DFT results

According to transition-state theory on rev-vdW-DF2//r2SCAN+rVV10 (no better than guessing on published processes), the initial uptake of (cyclopentadienyl)tris(dimethylamido)hafnium after the inhibitor butyl(dimethylamino)dimethylsilane (100 Pa; a full layer wherever it stays) on bare Cu(111) versus amorphous HfO2 with 6.7 OH per nm² (precursor at 10 Pa) (remark: this method missed its lab check on sticking probabilities; first steps on ideal surfaces, not a film's selectivity; one patch of a glass that a learned potential made; this approach missed its lab check on selectivity; uptake on Cu(111) is rough) has a log10 of the uptake rate on Cu(111) over that on HfO2 (150 °C) of -1.6, a log10 of the uptake rate on Cu(111) over that on HfO2 (250 °C) of -2.5 and a log10 of the uptake rate on Cu(111) over that on HfO2 (350 °C) of -2.8.